r2SCAN meta-GGA gives ScGa on AlGaN2(000-1) an areal energy density of the interface of 0.04 J m-2.

r2SCAN meta-GGA predicts that a film of MgLa on AlN(0001) has an areal energy density of the interface of 1.30 J m-2.

r2SCAN meta-GGA predicts that TiSb on 4H-SiC(0001) has an areal energy density of the interface of 1.51 J m-2.

r2SCAN meta-GGA gives a film of Ni₂Si on AlP(001) an areal energy density of the interface of 1.48 J m-2.

r2SCAN meta-GGA gives a film of V₂Ga₅ on GaN(000-1) an areal energy density of the interface of 1.38 J m-2.

r2SCAN meta-GGA predicts that La3In on c-BN(110) has an areal energy density of the interface of 2.58 J m-2.

r2SCAN meta-GGA predicts that a film of Ti₅Si₃ on Si(110) has an areal energy density of the interface of 0.70 J m-2.

r2SCAN meta-GGA gives Sc3Si5 on Si(001), with segregated P an areal energy density of the interface of 0.72 J m-2.

r2SCAN meta-GGA gives a film of WP₂ on AlN(10-10) an areal energy density of the interface of 1.89 J m-2.

r2SCAN meta-GGA gives a film of Ru₂B₃ on InGaP₂(001) an areal energy density of the interface of 1.15 J m-2.

r2SCAN meta-GGA gives a film of PdIn on Ge(001) an areal energy density of the interface of 0.75 J m-2.

r2SCAN meta-GGA gives a film of TiSi₂ on AlAs(110) an areal energy density of the interface of 1.44 J m-2.